First-principles data

Calculations on La4CoO7 (lanthanum cobalt oxide) (C2/m) with PBE+U yield a heat of formation of -3.41 eV/atom. Calculations on BaSb2 (barium antimonide) (P2_1/m) with PBE+D3 (remark: doubtful: it includes the strain energy of another functional's geometry) yield a heat of formation of -0.76 eV/atom. Calculations on Hf3VO8 (hafnium vanadium oxide) (Pmm2) with DFT (LDA) yield a heat of formation of -3.57 eV/atom. Calculations on Ta2MoRu3Si3 (tantalum molybdenum ruthenium silicide) (Amm2) with r2SCAN+rVV10 (remark: doubtful: it includes the strain energy of another functional's geometry) yield a heat of formation of -0.58 eV/atom. With PBE+U, we obtain for NaCdNi2F7 (sodium cadmium nickel fluoride) (Imma) a heat of formation of -2.52 eV/atom. With DFT-PBE, we obtain for SiGeN2O (P21) (remark: doubtful: it includes the strain energy of another functional's geometry) a heat of formation of -1.07 eV/atom. Calculations on TaPtSe4 (tantalum platinum selenide) (P2/m) with optB88-vdW yield a heat of formation of -0.50 eV/atom. Calculations on AlB2-type ScB2 (P6/mmm) with DFT-r2SCAN (remark: doubtful: it includes the strain energy of another functional's geometry) yield a heat of formation of -0.91 eV/atom. Experimentally, ScB2 (P6/mmm) has a formation enthalpy of -63.3 kcal/mol, or -0.915 eV/atom (298 K). With DFT-PBE, we obtain for Cs2LiInBr6 (cesium lithium indium bromide) (P4/mmm) (remark: doubtful: it includes the strain energy of another functional's geometry) a heat of formation of -1.42 eV/atom. With PET-OMAD-S (machine-learned potential), we obtain for GeSb2Se4 (I-4m2) (remark: doubtful: it includes the strain energy of another functional's geometry) a heat of formation of -0.16 eV/atom. Calculations on YLuAl2O6 (yttrium lutetium aluminum oxide) (P-3m1) with DFT-r2SCAN yield a heat of formation of -3.58 eV/atom. Calculations on W2GeSi3 (Cmmm) with DFT-PBEsol yield a heat of formation of -0.33 eV/atom. With PBE+D3(BJ), we obtain for Ag2Bi2SO3 (Imm2) a heat of formation of -0.59 eV/atom. Calculations on Sc4In3N7 (scandium indium nitride) (R-3m) (R-3m-ordered, unlike-pair fraction 29%) with DFT-PBE yield a heat of formation of -0.94 eV/atom. With DFT-PBE, we obtain for intermetallic MnPtNi2 (P2/m) a heat of formation of -0.15 eV/atom. Calculations on Ti4CN3 (Cmmm) with SevenNet-0 (machine-learned potential) yield a heat of formation of -1.61 eV/atom. Calculations on intermetallic AuCuIn8 (C222) with DFT-PBEsol yield a heat of formation of -0.03 eV/atom. Calculations on ScFeAl2O6 (scandium iron aluminum oxide) (P-3m1) with DFT-PBE (remark: not the ground state; doubtful: it includes the strain energy of another functional's geometry) yield a heat of formation of -2.63 eV/atom. With DFT-PBE, we obtain for intermetallic Fe2CoPt5Ni2 (P4mm) a heat of formation of -0.16 eV/atom. Calculations on Sc2InN3 (scandium indium nitride) (Immm) with DFT-r2SCAN (remark: doubtful: it includes the strain energy of another functional's geometry) yield a heat of formation of -1.42 eV/atom. Calculations on IrPtSi2 (Pmn21) with DFT-r2SCAN yield a heat of formation of -0.78 eV/atom. Calculations on GeSnO2 (P2_1/m) with MACE-MPA-0 (machine-learned potential) (remark: doubtful: it includes the strain energy of another functional's geometry) yield a heat of formation of -1.28 eV/atom. Calculations on MgGeO2 (P4mm) with LAK (remark: doubtful: it includes the strain energy of another functional's geometry) yield a heat of formation of -1.83 eV/atom. With PBEsol+D3, we obtain for Na5ClBr4 (I4/mmm) a heat of formation of -1.92 eV/atom. Calculations on Cr4PbO8 (chromium lead oxide) (R-3m) with PBE+U yield a heat of formation of -2.03 eV/atom. Calculations on Pb3GeSe4 (Pm-3m) with PET-MAD-S 1.6 (machine-learned potential) yield a heat of formation of -0.50 eV/atom. Calculations on ScInN2 (P3m1) with DFT-r2SCAN yield a heat of formation of -1.04 eV/atom. Calculations on B6P3AsSb2 (Pm) with DFT-PBEsol yield a heat of formation of 0.01 eV/atom. With DFT-PBEsol, we obtain for Hf2GeSiO8 (Cmm2) a heat of formation of -2.77 eV/atom. With MACE-MPA-0 (machine-learned potential), we obtain for Ba3TaTi2O9 (barium tantalum titanium oxide) (P4/mmm) a heat of formation of -3.19 eV/atom. Calculations on Ti2N2O (Cc) with revTPSS (remark: doubtful: it includes the strain energy of another functional's geometry) yield a heat of formation of -1.80 eV/atom. Calculations on Ta5NbC2N4 (Cm) with DFT-r2SCAN (remark: doubtful: it includes the strain energy of another functional's geometry) yield a heat of formation of -1.04 eV/atom.